Computed values

HISS gives a dangling bond on Si back-bonded to one Ge, one O and one Si near the interface between SiO<sub>2</sub> and Si<sub>0.5</sub>Ge<sub>0.5</sub>(001) strained to the Si lattice (0.7 Å into the Si0.5Ge0.5 from interface 2, total charge -1, reaction: Si-H → bare Si + H in a nearby bond) (remark: one path at one site in one model; more than one step, with one saddle converged; the same calculation in HSE06 missed its lab check) an energy of the transition state relative to the neutral passivated site alone and an electron at the conduction edge of Si0.5Ge0.5 of 3.26 eV.